Calculated properties

* intermetallic SrLa₅Au₆ [Cmmm]: DFT (r2SCAN) states at the Fermi level 0.75 per eV per atom
* Zr₂TaNbGe₂ (zirconium tantalum niobium germanide) [Immm]: DFT (r2SCAN) states at the Fermi level 0.43 per eV per atom